First-principles data

* oxygen vacancy (V_O) in amorphous indium gallium zinc oxide with In:Ga:Zn = 1:1:4, 156-atom cell, configuration 4: HSE06 (relaxed in HSE06) + transition-state theory with r2SCAN prefactors (remark: a learned potential made the glass; not checked against measurements; the highest saddle's energy is only estimated) activation energy of the defect's diffusivity (charge +2, 100 to 400 °C) 1.51 eV, log10 of the diffusivity's Arrhenius prefactor in cm²/s (charge +2, 100 to 400 °C) -0.7
* C54 TiSi2, Cr_{Ti} defect: RPBE (remark: not checked against measurements) relaxation volume -7.5 Å³, local moment on the solute 0.0 μB, change in the total moment from the defect 0.0 μB, slope of the formation energy with tensile biaxial strain in the (001) plane 100 meV/%, slope of the formation energy with tensile strain under uniaxial stress along [100] 47 meV/%
* gas-phase reaction W(NtBu)2(NMe2)2 → W(NtBu)2H(NMe2) + MeN=CH2: PBE0-D3(BJ) (remark: not checked against measurements) reaction enthalpy at 298 K 168.7 kJ/mol, reaction entropy at 298 K and 1 bar 172 J/(mol K)
* Ru(0001) surface with a monolayer of hydrogen adsorbed at fcc hollow sites, surface Ru atom (bonded to 2 H and 9 Ru, and to C of the adsorbate; 0.1 Å above the adsorbate-free surface's top heavy atom) beside reacted 3-hexyne (turned into C6H11 (with H from the slab, on H and Ru)), adsorbate coverage of 0.99 per nm²: r2SCAN+rVV10 (remark: other products may be lower) shortest bond length Ru-H 1.82 Å, longest bond length Ru-H 1.84 Å, shortest bond length Ru-Ru 2.60 Å, longest bond length Ru-Ru 2.78 Å, bond length Ru-C (to the adsorbate) 2.17 Å
* wurtzite ZnO with Li on 8.33% of the cation sites and In on 8.33% of the cation sites, stress-free, one quasi-random Zn40Li4In4O48 cell: r2SCAN+rVV10 (remark: this method missed its lab check) optical permittivity perpendicular to c 4.46, optical permittivity along c 4.52
* zinc-blende InAs (F-43m): HSE06 (partly with r2SCAN force constants) + Boltzmann transport (3- and 4-phonon and isotope scattering) (remark: only informally compared with measurements) lattice thermal conductivity at 300 K (free paths limited by boundaries to 20 nm) 3.49 W/(m K), lattice thermal conductivity at 300 K (free paths limited by boundaries to 100 nm) 8.19 W/(m K), lattice thermal conductivity at 300 K (free paths limited by boundaries to 1000 nm) 18.0 W/(m K)
* gaseous tris(dimethylamido)(isopropyl)tin (Sn(iPr)(NMe2)3), C atom (bonded to 3 H and N; one of 6 alike), isolated-molecule calculation: r2SCAN on r2SCAN+rVV10 geometries Bader charge of C (ground state) 0.33 e, Bader charge of C (with the core hole, counting its charge) -0.75 e, range of the initial-state C 1s shifts over the like atoms (highest less lowest) 0.18 eV
* bare bixbyite Y2O3(111), reaction Y* + 3 HCl(g) + PMe3(g) → Y vacancy holding 3 H + YCl3(PMe3)(g) at a top Y atom (originally bonded to 5 O), 1.94 nm² cell: RPBE//r2SCAN+rVV10 (remark: not checked against measurements) overall reaction energy per atom removed -1.79 eV